Calculated properties

Task: estimate the HSE06 with spin–orbit coupling result for electron transport in monoclinic Ba3AsN (C2/m).
Answer: Seebeck coefficient at 900 K (doping 1e+18 per cm³) -658 μV/K, Seebeck coefficient at 900 K (doping 1e+19 per cm³) -461 μV/K, Seebeck coefficient at 900 K (doping 1e+20 per cm³) -272 μV/K and Seebeck coefficient at 900 K (doping 1e+21 per cm³) -123 μV/K

Task: estimate the DD-RSH-CAM result for the point defect Va_Sb in tetragonal AlGa2Sb3 (I-4m2) (site 2c at 0 0.5 0.25) (remark: further charges may be stable).
Answer: transition level above valence band (+1/-1) 0.41 eV and transition level below conduction band (+1/-1) 0.86 eV

Q: What does DFT-r2SCAN give for tetragonal Zn2AuRu (P4/mmm)?
A: The quadrupole coupling size (Au) is 298 MHz and the highest NQR line (Au) is 149 MHz.

Task: estimate the GW (G₀W₀@HSE06) result for orthorhombic SnAg2TeSe2 (Cmc21).
Answer: calculated least direct gap 1.07 eV, calculated band gap with spin-orbit coupling 0.97 eV and calculated least direct gap with spin-orbit coupling 0.97 eV

Q: What does DFT-r2SCAN give for 193Ir Mössbauer spectroscopy of tetragonal Ir4ZrMg3 (P4/mmm)?
A: The quadrupole splitting (Ir) is -0.83 mm/s, the field gradient Vzz (Ir) is -4.83 ×10²¹ V/m² and the field gradient's asymmetry (Ir) is 0.86.

Task: estimate the DFT-r2SCAN result for orthorhombic IrRh5Mg6 (Immm).
Answer: field gradient Vzz (Ir) -0.88 ×10²¹ V/m², field gradient's asymmetry (Ir) 0.38, quadrupole coupling size (Ir) 17.4 MHz and highest NQR line (Ir) 8.91 MHz

Task: estimate the DFT-HSE06 result for monoclinic Bi2ErTl3S6 (C2/m) (remark: 4f levels left out).
Answer: calculated band gap with spin-orbit coupling 1.15 eV and calculated least direct gap with spin-orbit coupling 1.56 eV

Task: estimate the r2SCAN+rVV10 result for Li2PuI6 (P-31m).
Answer: energy above hull 4 meV/atom

Q: What does r2SCAN+rVV10 give for hexagonal AlCs6S4 (P63mc)?
A: The formation energy is -1.34 eV/atom.

Q: What does DFT-r2SCAN give for 193Ir Mössbauer spectroscopy of orthorhombic In4IrMg (Pmma)?
A: The quadrupole splitting (Ir) is -0.60 mm/s, the field gradient Vzz (Ir) is -3.66 ×10²¹ V/m² and the field gradient's asymmetry (Ir) is 0.66.

Q: What does DFT-r2SCAN give for hexagonal In3Hg2AuLi3 (P-62m)?
A: The field gradient Vzz (Au) is 11.5 ×10²¹ V/m², the field gradient's asymmetry (Au) is 0.00, the quadrupole coupling size (Au) is 151 MHz, the highest NQR line (Au) is 75.7 MHz and the field gradient Vzz (Hg) is 33.6 ×10²¹ V/m².

Task: estimate the DFT-r2SCAN result for monoclinic CrCsP2S7 (C2) (at 300 K).
Answer: median speed (heat carriers along the best direction) 1.2 km/s

Q: What does r2SCAN with spin–orbit coupling give for electron transport in rhombohedral Bi6GeTe10 (R-3m) (remark: The undoped crystal's own electrons and holes change the coefficient by 10 μV/K or more up to 10¹⁹ per cm³ at 300 K, up to 10¹⁹ at 600 K and up to 10²⁰ at 900 K, and the second set's often at heavier doping and lower temperature too. Those values hang on the gap, and on giving electrons and holes the same relaxation time. r2SCAN usually makes a gap too narrow. HSE06 gives these bands a gap of 0.02 eV)?
A: The highest power factor over relaxation time (with a coefficient of at least 100 microvolt per K, 300 K) is 3.4 ×10¹⁰ W/(m K² s), the highest power factor over relaxation time (with a coefficient of at least 100 microvolt per K, 600 K) is 7.7 ×10¹⁰ W/(m K² s) and the highest power factor over relaxation time (with a coefficient of at least 100 microvolt per K, 900 K) is 13 ×10¹⁰ W/(m K² s).

Q: What does DFT-r2SCAN give for the 193Ir Mössbauer spectrum of BaRh2IrGa4 (R-3m)?
A: The quadrupole splitting (Ir) is -0.64 mm/s, the field gradient Vzz (Ir) is -4.17 ×10²¹ V/m² and the field gradient's asymmetry (Ir) is 0.00.

Q: What does DFT-r2SCAN give for MgAu4Zn3 (P4/mmm)?
A: The quadrupole coupling size (Au) is 44.0 MHz and the highest NQR line (Au) is 23.4 MHz.

Q: What does r2SCAN with spin–orbit coupling give for orthorhombic Al5P3Se3 (Pmm2)?
A: The undoped Seebeck coefficient (a, 900 K) is 16 μV/K.

Task: estimate the GW (G₀W₀@HSE06) result for hexagonal CuSrSb (P63/mmc).
Answer: calculated band gap 0.65 eV

Q: What does r2SCAN with spin–orbit coupling give for Fe3Ni12Cu (P4/mmm)?
A: The magnetic anisotropy constant is -0.28 MJ/m³ and the magnetic anisotropy energy is -0.020 meV per magnetic atom.

Task: estimate the r2SCAN with HSE06 band edges result for the point defect Co_Ga in monoclinic Ga6Sr5O14 (P21/c) (site 4e at 0.1 0.73 0.74, in the growth that favours it most).
Answer: formation energy with Fermi level in mid gap 0.53 eV

Q: What does DFT-r2SCAN give for hexagonal Al3Pd2IrSc3 (P-62m)?
A: The quadrupole coupling size (Ir) is 429 MHz and the highest NQR line (Ir) is 214 MHz.

Task: estimate the DFT-r2SCAN result for tetragonal SnScBa (P4/nmm).
Answer: mean field temperature 564 K and Curie Weiss temperature 514 K

Q: What does DFT-r2SCAN give for orthorhombic Al8Ir2Mo (Immm)?
A: The quadrupole coupling size (Ir) is 303 MHz and the highest NQR line (Ir) is 174 MHz.

Q: What does r2SCAN+U give for rhombohedral CrCuF6 (R-3) (at 300 K)?
A: The cubic forces at classical thermal displacements percent of harmonic is 19, the four phonon percent of heat carrying phonons scattering is 7 and the tunnelling percent of conductivity is 3.

Q: What does HSE06 with spin–orbit coupling give for electron transport in monoclinic BaSCNCl (P21/m)?
A: The highest power factor over relaxation time (600 K) is 24 ×10¹⁰ W/(m K² s) and the highest power factor over relaxation time (900 K) is 31 ×10¹⁰ W/(m K² s).